Simulation summary

wurtzite GaN (P6_3mc), Sc_Ga–F_N, charge +2, Cs symmetry by r²SCAN → bond length F-Sc (at the defect) 2.089 Å, net spin moment 0 μB